CaV2B6 [Immm] / OFR2 / mean atomic volume 10 Å³ per atom
Ba3In2Ge4 [C2/m] / DFT-PBEsol / enthalpy of formation -0.5 eV per atom